Simulation summary

1. Ni2TaAl (space group No. 123): LDA (remark: doubtful: it includes the strain energy of another functional's geometry) ΔHf -0.47 eV/atom
2. Cs2KWBrCl5 (space group No. 107): r2SCAN ΔHf -1.57 eV/atom
3. Be3Mg3SeTe5 (space group No. 156): PBEsol ΔHf -0.58 eV/atom
4. C16H14IN3S2 (space group No. 1): rVV10 ΔHf -0.03 eV/atom
5. C6H12AgN2O8 (space group No. 2): r²SCAN+D3(BJ) ΔHf -0.55 eV/atom
6. Ni3Au6Sn2Bi (space group No. 156): HSE06 ΔHf 0.05 eV/atom
7. V3FeAl2C2 (space group No. 156): PET-OMat-S (machine-learned potential) ΔHf -0.43 eV/atom
8. rock salt mercury(II) selenide (space group No. 225): SevenNet-l3i5 (machine-learned potential) ΔHf -0.05 eV/atom [expt.: HgSe (sphalerite, F-43m): formation enthalpy = -59.413 kJ/mol (298 K)]